Task: estimate the RS-DDH result for Al₃BN₄ in P-43m (under 3 GPa pressure).
Answer: computed direct band gap 5.169 eV